First-principles data

Crystal  Space group  Case  Theory  Calculated band gap [eV]
Ga2Na2OSe3  #5  ε_[010] = +0.5%, uniaxial  HISS+SOC  3.2
Al3NbTi2  #187  -  DFT-HSE06  0.0
Pb3GeSe8  #10  -  DFT-HSE06  0.0
LiScBaSSe2  #63  (100) plane strained biaxially by +2%  evGW0@r²SCAN  2.9
MoTi4Nb3  #123  -  optB88-vdW  0.0
AuRb2H  #166  -  rSCAN  2.5
LaCuO2  P63/mmc  -  TPSSh  3.5
YAcNa2S4  #10  external pressure of 4.5 GPa  M06-SX  3.4